DFT results

[DFT-r2SCAN] (001) Co3ZnGa2 surface (space group #123), top layer a half-occupied layer of Zn, then Co: mean in-plane tensile surface stress = 2.3 N/m
[DFT-HSE06] La3Mo4O16F (space group #2), S_F center (remark: further charges may be stable): (+1/+3) CTL above the VBM = 2.73 eV, (+1/+3) CTL below the CBM = 2.36 eV, (-1/+1) CTL above the VBM = 3.20 eV, (-1/+1) CTL below the CBM = 1.89 eV
[DFT-r2SCAN] ZrIn3 (space group #139), isolated Mn impurity (remark: it replaces In; with a chemical potential of -0.13 eV for the replaced atom): heat of solution with respect to the pure elemental solute = 0.45 eV
[r2SCAN+rVV10 with HSE06 band edges] 2H-gallium antimonide, Sn_Ga center, in the growth that favours it most: ΔEf(q = +1) with the Fermi energy at the VBM = 0.19 eV, ΔEf(q = 0) with the Fermi energy at the VBM = 0.92 eV, ΔEf(q = -1) with the Fermi energy at the VBM = 1.87 eV